DFT results

Fm-3m Cu(111) on P63/mmc MoSe2(0001) by r2SCAN+rVV10 => smallest cross-interface atomic separation 2.51 Å, interface dipole potential 0.468 eV
In0.125Al0.8125Ga0.0625As0.875Sb0.125/Al0.25Ga0.75As on GaAs(001) by HSE06+SOC => band offset CBM(second layer) − CBM(first layer) 0.0526 eV, band offset VBM(first layer) − VBM(second layer) -0.0246 eV, computed energy gap of the first layer 1.60 eV, computed energy gap of the second layer 1.62 eV
tetragonal Pt2Si(112) on cubic ScS(100) by r2SCAN+rVV10 => work of separation per unit area 1.98 J/m², smallest cross-interface atomic separation 2.59 Å, Φ(film) − Φ(substrate) 2.54 eV
film of Ag(001) on Al-terminated Ti2AlC(0001) by r2SCAN+rVV10 => interface separation energy 2.21 J/m², metal–substrate work of adhesion W_a (not exceeding 2σ_metal) 2.21 J/m², angle of contact 45.3 degrees, vertical distance across the interface 2.00 Å
R-3c ScBO3(10-14) on I41/a HfGeO4(001) by r2SCAN+rVV10 => work of separation per unit area 0.976 J/m², smallest cross-interface atomic separation 1.91 Å, interface dipole potential -0.134 eV
cubic SrS(100) on rhombohedral NaInSe2(01-12), lattice match 2 by r2SCAN+rVV10 => work of separation per unit area 0.225 J/m², smallest cross-interface atomic separation 3.19 Å, interface dipole potential -0.359 eV
2D heterostructure MoSe2/WSeTe by r2SCAN+rVV10 with HSE06 band edges => band offset CBM(top layer) − CBM(bottom layer) -0.571 eV
hexagonal Cd(0001) on rhombohedral Ba3As2O8(0001) by r2SCAN+rVV10 with HSE06 band edges (remark: this method failed a lab check: a barrier's change between two metals on one substrate) => n-type SBH 2.68 eV, p-type SBH 3.59 eV